Nb2Mo3O14 (C2) / HSE06 / formation energy -2.13 eV/atom
TaAu3S4 (P-43m, No. 215) / r²SCAN / bulk modulus 37 GPa
CaHg2Cd2O5HCl (R-3m, No. 166) / HSE06+D3 / formation energy -1.22 eV/atom
Nb2WRe5N12 (Amm2) / r²SCAN / formation energy -0.38 eV/atom
RuZrGa14Bi8O36 (P2, No. 3) / r²SCANh / net magnetic moment 0.00 μB/atom
CrGaSiO5 (Pnma, No. 62) / r²SCAN / volume 11.2 Å³/atom
SnZnCu2Te3Se (Cm, No. 8) / r²SCAN+rVV10 / elongation of the equilibrium shape 1.02 / flatness of the equilibrium shape 1.08 / share of the equilibrium shape on its main form of face 20 % / mean surface energy of the equilibrium shape 0.50 J/m² / formation energy of a 5 nm particle -0.185 eV per atom / sphericity of the equilibrium shape 0.95
La4O4Te (I4/mmm) / r²SCAN+D4 / exfoliation energy 67.7 meV/Å² / exfoliation energy without the dispersion term 61.5 meV/Å²
Al2NiLi (P4/mmm, No. 123) / r²SCAN / formation energy -0.40 eV/atom
Ni4ScThLa2 (Pm, No. 6) / r²SCAN / volume 20.4 Å³/atom
BiGa12As11 (P3m1, No. 156) / r²SCAN / shear modulus 45 GPa / Young's modulus 111 GPa
Sn4CoFe (I422, No. 97) / r²SCAN / formation energy 0.14 eV/atom